{"compound": "NbWCr2N2 (100) surface", "space_group": "P4/nmm, #129", "system": "7.5-Å-thick slab", "method": "MACE-MPA-0 (machine-learned potential)", "specific surface energy [J/m2]": 2.51}
{"compound": "CaGaGeH (11-20) surface", "space_group": "P3m1, #156", "system": "8.3-Å-thick slab", "method": "LDA", "remark": "doubtful: it includes the strain energy of another functional's geometry", "specific surface energy [J/m2]": 1.02}
{"compound": "face-centered cubic nickel (111) surface", "system": "6.0-Å-thick slab", "method": "PBE", "remark": "doubtful: it includes the strain energy of another functional's geometry", "specific surface energy [J/m2]": 1.92, "observed": "Ni (Fm-3m): mean surface energy = 1.94 J/m² (at melting point, in vacuum, zero creep)"}
{"compound": "CoFe (010) surface", "space_group": "Cmmm, #65", "system": "16.0-Å-thick slab", "method": "PBEsol", "specific surface energy [J/m2]": 2.65}
{"compound": "monoclinic aluminium niobate (100) surface", "system": "5.8-Å-thick slab", "method": "PBE", "specific surface energy [J/m2]": 0.55}
{"compound": "Nb", "space_group": "Im-3m", "system": "(311) surface, 5.0 Å film", "method": "PET-OMAD-S (machine-learned potential)", "specific surface energy [J/m2]": 2.56, "observed": "Nb (Im-3m): mean surface energy = 2.1 J/m² (high temperature, near melting point)"}
{"compound": "AgCuAl2 (11-20) surface", "space_group": "R3m, #160", "system": "8.6-Å-thick slab", "method": "vdW-DF", "remark": "doubtful: it includes the strain energy of another functional's geometry", "specific surface energy [J/m2]": 0.95}
{"compound": "ordered NaBiS1.5Te0.5 (010) surface", "space_group": "Cm, #8", "system": "6.3-Å-thick slab", "method": "PET-MAD-S 1.6 (machine-learned potential)", "specific surface energy [J/m2]": 0.57}
{"compound": "MnP-type palladium monosilicide (100) surface", "space_group": "Pnma, #62", "system": "8.3-Å-thick slab", "method": "PBE", "specific surface energy [J/m2]": 1.55}
{"compound": "CrFeSb2 (10-10) surface", "space_group": "P-3m1, #164", "system": "6.8-Å-thick slab", "method": "PBEsol", "specific surface energy [J/m2]": 1.35}
{"compound": "HfWN2 (11-20) surface", "space_group": "P-6m2, #187", "system": "7.4-Å-thick slab", "method": "PBEsol", "remark": "doubtful: it includes the strain energy of another functional's geometry", "specific surface energy [J/m2]": 2.20}
{"compound": "ordered Hf0.5Ti0.5O2 (100) surface", "space_group": "I-4m2, #119", "system": "3.9-Å-thick slab", "method": "PBEsol", "specific surface energy [J/m2]": 0.73}
{"compound": "CsCl-type LiAg (110) surface", "space_group": "Pm-3m, #221", "system": "11.2-Å-thick slab", "method": "r2SCAN", "remark": "doubtful: it includes the strain energy of another functional's geometry", "specific surface energy [J/m2]": 0.69}
{"compound": "La2WO6", "space_group": "R-3", "system": "(11-20) surface, 12.8 Å film", "method": "MACE-MPA-0 (machine-learned potential)", "specific surface energy [J/m2]": 0.79}
{"compound": "wurtzite zinc telluride (10-10) surface", "system": "11.3-Å-thick slab", "method": "PW91", "remark": "doubtful: it includes the strain energy of another functional's geometry", "specific surface energy [J/m2]": 0.22, "observed": "ZnTe (F-43m): surface energy = 0.56 J/m² ((110) face, fracture energy, fracture experiments)"}
{"compound": "Ni2ZnGa (110) surface", "space_group": "P4/mmm, #123", "system": "10.1-Å-thick slab", "method": "PBE", "remark": "doubtful: it includes the strain energy of another functional's geometry", "specific surface energy [J/m2]": 1.16}